Calculated properties

| formula | symmetry | functional | remark | result |
|---|---|---|---|---|
| NbW₂Te₂Se₄ | P3m1, trigonal | r2SCAN+rVV10 | - | density of states at the Fermi level with spin-orbit coupling 0.22 per eV per atom |
| CuAu₆Sb | P4/mmm, tetragonal | r²SCAN | - | density of states at the Fermi level with spin-orbit coupling 0.33 per eV per atom |
| TaRuS₄ | Pmn2₁, orthorhombic | r2SCAN+rVV10 | - | density of states at the Fermi level with spin-orbit coupling 0.18 per eV per atom; binding energy per atom relative to free atoms (SOC included) 5.32 eV atom⁻¹ |
| Sr₂PtZn₃ | Fmmm, orthorhombic | r²SCAN | - | density of states at the Fermi level with spin-orbit coupling 0.48 per eV per atom |
| Pd₂InSb | P-6m2, hexagonal | r²SCAN | - | density of states at the Fermi level with spin-orbit coupling 0.47 per eV per atom |
| Mg₂PdAu₄Zn | P4/mmm, tetragonal | r²SCAN | - | density of states at the Fermi level with spin-orbit coupling 0.32 per eV per atom |
| YAu₈Ga₂ | C2/m, monoclinic | r²SCAN | - | density of states at the Fermi level with spin-orbit coupling 0.27 per eV per atom |
| Ho6FeSb2 | P-62m | r2SCAN+rVV10 | 4f levels left out | density of states at the Fermi level with spin-orbit coupling 0.70 per eV per atom |
| Ag₅BiSe₄ | C2/m, monoclinic | r²SCAN | - | density of states at the Fermi level with spin-orbit coupling 0.002 per eV per atom |
| WCo₇ | P-6m2, hexagonal | r²SCAN | - | density of states at the Fermi level with spin-orbit coupling 0.96 per eV per atom; binding energy per atom relative to free atoms (SOC included) 4.84 eV atom⁻¹ |
| BaPt2InGa | P4/nmm | r²SCAN | - | density of states at the Fermi level with spin-orbit coupling 0.50 per eV per atom |
| Zr₂Ni₃IrSi₄ | P-4m2, tetragonal | r²SCAN | - | density of states at the Fermi level with spin-orbit coupling 0.28 per eV per atom; binding energy per atom relative to free atoms (SOC included) 5.87 eV atom⁻¹ |